Simulation summary

[rev-vdW-DF2//r²SCAN+rVV10] α-cristobalite SiO2(101) with 4.9 Q3 silanols (single Si-OH) per nm², reaction O-Co(MeCp)* + H2O → O-Co(OH)* + MeCpH (co-reactant's ligand exchange; following O-H* + Co(MeCp)2 → O-Co(MeCp)* + MeCpH; the grafted Co is bonded to one O and one OH of the surface), surface cell area 1.63 nm² (remark: r2SCAN+rVV10 missed its lab check on barriers; a higher saddle may lie on the way; a spin crossing wasn't calculated; the reference surface relaxed to a lower form): activation barrier (from the adsorbed state) = 1.59 eV, transition-state energy (relative to the separated reactants) = 0.31 eV, reverse barrier (from the adsorbed products) = 0.74 eV, overall barrier (largest rise from any state to a later one, desorption included) = 2.00 eV
[ωB97M-V//r²SCAN+rVV10] otherwise clean InP(110) surface, reaction CH3* → CH2* + H* (decomposition of an adsorbed fragment; the group's H moves to a surface P atom that is three or more bonds from its site, and its C atom bonds to a surface In atom that is two bonds from its site) at two bonded surface atoms (In-CH3 and P-H), surface cell area 1.47 nm² (remark: r2SCAN+rVV10 missed its lab check on barriers): activation barrier = 3.31 eV, reverse barrier = 1.19 eV
[r²SCAN+rVV10] bare monoclinic ZrO2(001), etch step CF4(g) → CF3 (on 1 O and 1 Zr) + F (on 2 Zr) (CF4 breaking its C-F bond), 1.07 nm² cell (remark: not checked against measurements; the surface is metastable, as it has a lower form): activation barrier (from the adsorbed state) = 1.53 eV, transition-state energy (relative to the separated reactants) = 1.16 eV, reverse barrier = 4.35 eV, overall barrier (largest rise from any state to a later one) = 1.53 eV
[r²SCAN+rVV10] hydroxylated β-Ga2O3(010), with 5.8 terminal OH and 5.8 bridging OH per nm², reaction O-H* + AlMe3 → O-AlMe2* + CH4 (first ligand exchange), 1.37 nm² cell (remark: this method missed its lab check on barriers): activation barrier (from the adsorbed state) = 0.51 eV, transition-state energy (relative to the separated reactants) = -1.06 eV, reverse barrier (from the adsorbed products) = 2.24 eV